Within r2SCAN meta-GGA, cubic Mg₆NiC₃ (magnesium nickel carbide) (space group Ia-3) is found to have a magnetic moment per atom of 0.20 μB per atom.

Within phonons alone in PBEsol, with the spins held in order, at 300 K, Mn2Fe3Ga3 (space group Cmmm) is found to have an intrinsic (phonon-limited) resistivity ρ at 300 K of 39.03 μΩ-cm and a phonon-limited electron MFP at 300 K of 10.0 nm.

Within HSE06 hybrid DFT, orthorhombic Zn₄Ga₅Al₃O₁₆ (zinc gallium aluminum oxide) (space group Pmma) is found to have a calculated bandgap of 4.72 eV.

tetragonal Ba₄LaO₄ (barium lanthanum oxide) (space group I4/m) was studied in r²SCAN, from the optical spectrum, where its Drude plasma frequency equals 3.33 eV.